Calculated properties

compound  symmetry  system  functional  remark  result
NbSi3C4  P3m1  P_C defect (site 2 of 4), 1 of 16 replaced  LAK  -  density of states N(E) averaged over approximately EF ± 0.4 eV 0.243 states/eV per atom
Ru3Pt  Imm2  -  WC  -  density of states N(E) averaged over approximately EF ± 0.4 eV 1.113 states/eV per atom
ordered Si0.5Ge0.25Sn0.25  R3m  biaxially strained by -2.4% in the (0001) plane  PBE  -  density of states N(E) averaged over approximately EF ± 0.4 eV 0.168 states/eV per atom
RhCu5Al6  Pmmm  -  PBE  -  density of states N(E) averaged over approximately EF ± 0.4 eV 0.226 states/eV per atom
Ti3TaNbRu5  Pm  -  LDA  -  density of states N(E) averaged over approximately EF ± 0.4 eV 0.912 states/eV per atom
W2Ta  P-3m1  Nb_Ta defect, 1 of 9 replaced  vdW-DF-cx  -  density of states N(E) averaged over approximately EF ± 0.4 eV 0.467 states/eV per atom
Hf4AuAgAl6  C2/m  -  PBEsol  -  density of states N(E) averaged over approximately EF ± 0.4 eV 0.651 states/eV per atom
TaMo2SnSe3S5  P3m1  -  PBE+D3(BJ)  -  density of states N(E) averaged over approximately EF ± 0.4 eV 0.330 states/eV per atom; energy of mixing ΔE_mix (reference states: TaMo2SnS8 and TaMo2SnSe8, both in space group P-6m2) 12.77 meV per atom
PtSeS  P3m1  neutral O interstitial, 36-atom cell  r2SCAN+D3(BJ)  -  density of states N(E) averaged over approximately EF ± 0.4 eV 0.108 states/eV per atom
hcp Al  -  Bi substituting for Al, 1 in 48  PBEsol  doubtful  density of states N(E) averaged over approximately EF ± 0.4 eV 0.393 states/eV per atom
SnPbGe2  P-4m2  P_Ge defect, 6.25% P doping  AM05  -  density of states N(E) averaged over approximately EF ± 0.4 eV 0.139 states/eV per atom
TiNi4As2  P42/mnm  -  PBE  -  density of states N(E) averaged over approximately EF ± 0.4 eV 0.813 states/eV per atom